crystal	space group	case	method	bulk modulus [GPa]
Mg3SnTe4	P4/mmm	-	DFT-PBEsol	49
AsMg2PSr	P-3m1	(2,2) superlattice	DFT-PBEsol	54
CsRbAu2Te2Se4	C2	-	DFT-PBEsol	18
Fe3Al2Sn	P-3m1	-	PET-OMat-S (machine-learned potential)	155
As2Fe8PSb	Imm2	-	DFT-PBEsol	157
GaMg2Si	Amm2	-	DFT-PBEsol	60
PtAlSn	F-43m	-	PET-OMat-S (machine-learned potential)	105
PtRh2W3	P4/mmm	-	DFT-HSE06	330
hafnium monosilicide	Cmcm	-	PET-OMAD-S (machine-learned potential)	142
Zr6AlC	R-3	-	DFT-PBEsol	105
AgCIrY2	P4/mmm	-	DFT-HSE06	123
In4B2N4AsP	Cm	-	PET-OMat-S (machine-learned potential)	114
BaLa2Ag3	P4/mmm	-	DFT-PBEsol	45
ScW5	Cmmm	-	PET-OMAD-S (machine-learned potential)	231
W3Te4S2	P1	-	rVV10	42
CrSn4	Im-3m	-	DFT-HSE06	50